Computed values

PBE0 predicts that ErBO3 in P-1 has an energy of formation of -3.24 eV/atom. r2SCAN+rVV10 predicts that Rb2KTe3 in Pbam has a calculated Kane energy of the transition across the least direct gap of 0.00 eV. r2SCAN+U gives a (0001)-oriented surface of FeCrO3 (iron chromium oxide) in R-3 a surface energy of 1.22 J/m2. HSE06 gives thortveitite (Sc2Si2O7) a calculated least direct gap of 6.58 eV. r²SCAN gives Bi2SnS4 (bismuth tin sulfide) in Pnma an energy of formation of -0.42 eV/atom. r²SCAN predicts that Hf2NbHgB4 in P-6m2 has an energy of formation of -0.76 eV/atom. r²SCAN gives Gd2AsO2 in P-1 a net moment of 0.00 μB/atom. derived from AMSET without the carriers' screening of phonons (r2SCAN's bands fitted to HSE06's, with spin-orbit coupling), and from the phonons' Boltzmann equation (r2SCAN+rVV10) predicts that Cd4Te3S in Pmm2 has a peak figure of merit with holes at 600 K for the lattice scaled from 300 K of 0.25. r²SCAN predicts that YBeAl intermetallic in P-6m2 has a calculated band gap of 0.00 eV. r²SCAN predicts that Y3Te2Se in P-3m1 has a bulk modulus of 70 GPa. HSE06+D3 predicts that InGaO2 in I4/mcm has an energy of formation of -1.37 eV/atom. r²SCAN gives PdP2 in Pa-3 a volume of 15.8 Å³/atom.